Calculated properties

With r2SCAN+DMFT at 600 K, paramagnetic, we obtain for Mo2O4Sr (space group I41/amd) (double counting: following, bands: r2scan, kelvin: 600) a PM-phase electronic gap within DMFT of 1.34 eV, a maximum single-axis long-lived local moment of the paramagnetic phase from DMFT of 2.73 Bohr magnetons and a highest DMFT-calculated instantaneous local moment along the quantization axis of 2.90 Bohr magnetons.
With PBEsol+DMFT at 600 K, paramagnetic, we obtain for 6H-perovskite Ba3CaO9Ru2 (double counting: following, bands: pbesol, kelvin: 600) a PM-phase electronic gap within DMFT of 0.39 eV, a maximum single-axis long-lived local moment of the paramagnetic phase from DMFT of 2.18 Bohr magnetons and a highest DMFT-calculated instantaneous local moment along the quantization axis of 2.54 Bohr magnetons.
Calculations on MnO20Ru4Sr10 (space group I4/m) (double counting: following, bands: pbesol, kelvin: 600) with PBEsol+DMFT at 600 K, paramagnetic yield a PM-phase electronic gap within DMFT of 0.0 eV, a maximum single-axis long-lived local moment of the paramagnetic phase from DMFT of 3.78 Bohr magnetons and a highest DMFT-calculated instantaneous local moment along the quantization axis of 3.90 Bohr magnetons.
Calculations on Ga2O4V (space group P4122) (double counting: following, bands: pbesol, kelvin: 600) with PBEsol+DMFT at 600 K, paramagnetic yield a PM-phase electronic gap within DMFT of 0.9 eV, a maximum single-axis long-lived local moment of the paramagnetic phase from DMFT of 2.91 Bohr magnetons and a highest DMFT-calculated instantaneous local moment along the quantization axis of 2.99 Bohr magnetons.
With PBEsol+DMFT at 600 K, paramagnetic, we obtain for alpha-Co2O7P2 (double counting: following, bands: pbesol, kelvin: 600) a PM-phase electronic gap within DMFT of 5.22 eV, a maximum single-axis long-lived local moment of the paramagnetic phase from DMFT of 2.89 Bohr magnetons and a highest DMFT-calculated instantaneous local moment along the quantization axis of 2.91 Bohr magnetons.
With PBEsol+DMFT at 600 K, paramagnetic, we obtain for Fe5O16P4 (space group P-1) (double counting: following, bands: pbesol, kelvin: 600) (remark: probably too wide) a PM-phase electronic gap within DMFT of 4.6 eV.
Calculations on α-Fe2O3 (space group R-3c) (double counting: following, bands: pbesol, kelvin: 600) with PBEsol+DMFT at 600 K, paramagnetic yield a PM-phase electronic gap within DMFT of 3.9 eV, a maximum single-axis long-lived local moment of the paramagnetic phase from DMFT of 4.70 Bohr magnetons and a highest DMFT-calculated instantaneous local moment along the quantization axis of 4.73 Bohr magnetons. Experimentally, Fe2O3 (hematite, R-3c) has a band gap of 2.3 eV (298 K, n-type).
With PBEsol+DMFT at 600 K, paramagnetic, we obtain for CoGa2O4 (space group P4122) (double counting: following, bands: pbesol, kelvin: 600) a PM-phase electronic gap within DMFT of 2.76 eV, a maximum single-axis long-lived local moment of the paramagnetic phase from DMFT of 2.87 Bohr magnetons and a highest DMFT-calculated instantaneous local moment along the quantization axis of 2.89 Bohr magnetons. In experiments on CoGa2O4 (spinel, Fd-3m), the optical gap is 3.55 eV (single crystal, pseudo-direct, optical absorption).
Calculations on Ca2Mn3O8 (space group C2/m) (double counting: following, bands: pbesol, kelvin: 600) with PBEsol+DMFT at 600 K, paramagnetic yield a PM-phase electronic gap within DMFT of 2.24 eV, a maximum single-axis long-lived local moment of the paramagnetic phase from DMFT of 2.97 Bohr magnetons and a highest DMFT-calculated instantaneous local moment along the quantization axis of 3.16 Bohr magnetons.
Calculations on Sc3VO6 (space group Ia-3) (double counting: following, bands: r2scan, kelvin: 600) with r2SCAN+DMFT at 600 K, paramagnetic yield a PM-phase electronic gap within DMFT of 1.6 eV, a maximum single-axis long-lived local moment of the paramagnetic phase from DMFT of 1.95 Bohr magnetons and a highest DMFT-calculated instantaneous local moment along the quantization axis of 2.13 Bohr magnetons.